First-principles data

r2SCAN+rVV10 gives a neutral Ge atom on Ga's site in clean GaN (10-10) (1.32 nm² cell) (remark: this method missed its lab check; the reference has a trapped carrier, so it depends on that one's depth) a segregation energy from the sixth atomic layer to the top atomic layer (negative if favourable) of -1.09 eV, a segregation energy from the sixth atomic layer to the second atomic layer (negative if favourable) of -0.97 eV, a segregation energy from the sixth atomic layer to the third atomic layer (negative if favourable) of -0.22 eV and a segregation energy from the sixth atomic layer to the fourth atomic layer (negative if favourable) of -0.32 eV.
ωB97M-V//r2SCAN+rVV10 gives HCl on hydroxylated monoclinic HfO2(001) with 7.6 bridging OH per nm² (coverage 0.95 per nm², reacted: split into Cl (on Hf) and H (on O), 1 Cl-H bond opened) (remark: not checked against measurements; other products may be lower) a reactive adsorption energy from the gas (negative if exothermic) of -1.63 eV.